Simulation summary

According to r²SCAN+rVV10, rhombohedral CsLuPo2 (R-3m) has an energy above hull of 0.0 meV/atom, a cohesive energy of 3.86 eV/atom, a density of 7.52 g/cm³ and a formation energy with spin-orbit coupling of -1.192 eV/atom.
At the r2SCAN meta-GGA level, rhombohedral LaCu2Si (R-3m) shows a volume of 18.5 Å³/atom.